Simulation summary

* La3YO (Pm-3m), at 2 GPa: AM05 min. optical phonon freq. at Γ (imag. as negative) 91.67 cm⁻¹